Simulation summary

| Crystal | Symmetry | Theory | Result |
|---|---|---|---|
| InAl5As3Sb3 | P3m1 | PET-OMAD-S (machine-learned potential) | C44 25.36 GPa; Hill-averaged Poisson ratio 0.276; theoretical Vickers hardness (H_v, empirical model) 4.366 GPa; isotropic aggregate V_P 4.647 km/s; transverse elastic wave velocity in the polycrystal 2.584 km/s; θ_D from the mean sound velocity 286.2 K |
| K3InCl6 | R-3 | GGA-PBEsol | C44 6.15 GPa; Hill-averaged Poisson ratio 0.336; isotropic aggregate V_P 3.206 km/s; transverse elastic wave velocity in the polycrystal 1.593 km/s; θ_D from the mean sound velocity 170.5 K |
| AgAl3Bi2Te2 | P-4m2 | PET-MAD-S 1.6 (machine-learned potential) | C44 25.90 GPa; Hill-averaged Poisson ratio 0.306; isotropic aggregate V_P 3.545 km/s; transverse elastic wave velocity in the polycrystal 1.872 km/s; θ_D from the mean sound velocity 197.1 K |
| Rb2AsF5 | I4mm | PET-MAD-S 1.6 (machine-learned potential) | C44 9.56 GPa; Hill-averaged Poisson ratio 0.289; isotropic aggregate V_P 3.061 km/s; transverse elastic wave velocity in the polycrystal 1.668 km/s; θ_D from the mean sound velocity 207.1 K |
| Sr3PBr3 | Pm-3m | PBEsol+D3(BJ)-ATM | C44 13.98 GPa; Hill-averaged Poisson ratio 0.249; isotropic aggregate V_P 4.115 km/s; transverse elastic wave velocity in the polycrystal 2.380 km/s; θ_D from the mean sound velocity 248.7 K |
| Pb6SnSe7 | R-3m | GGA-PBEsol | C44 48.56 GPa; Hill-averaged Poisson ratio 0.261; isotropic aggregate V_P 3.418 km/s; transverse elastic wave velocity in the polycrystal 1.944 km/s; θ_D from the mean sound velocity 211.7 K |
| Pt4GaSn | P4/mmm | MACE-MPA-0 (machine-learned potential) | C44 40.80 GPa; Hill-averaged Poisson ratio 0.390 |
| ZnP2 (zinc diphosphide) | I4122 | PET-OMAD-S (machine-learned potential) | C44 56.72 GPa; Hill-averaged Poisson ratio 0.246 |
| Y3Ag2Al | P-3m1 | PET-OMAD-S (machine-learned potential) | C44 26.25 GPa; Hill-averaged Poisson ratio 0.320; isotropic aggregate V_P 4.107 km/s; transverse elastic wave velocity in the polycrystal 2.114 km/s; θ_D from the mean sound velocity 247.7 K |
| Mg6Cu2Pd | P-3m1 | MACE-MPA-0 (machine-learned potential) | C44 16.50 GPa; Hill-averaged Poisson ratio 0.328; isotropic aggregate V_P 4.620 km/s; transverse elastic wave velocity in the polycrystal 2.337 km/s; θ_D from the mean sound velocity 298.4 K |
| Co2NbSi2 | I4/mmm | PET-OMat-S (machine-learned potential) | C44 92.16 GPa; Hill-averaged Poisson ratio 0.290; isotropic aggregate V_P 6.912 km/s; transverse elastic wave velocity in the polycrystal 3.758 km/s; θ_D from the mean sound velocity 532.6 K |
| BaLaCu2Sb2 | P-3m1 | PET-MAD-S 1.6 (machine-learned potential) | C44 34.04 GPa; Hill-averaged Poisson ratio 0.259; isotropic aggregate V_P 3.883 km/s; transverse elastic wave velocity in the polycrystal 2.216 km/s; θ_D from the mean sound velocity 244.9 K |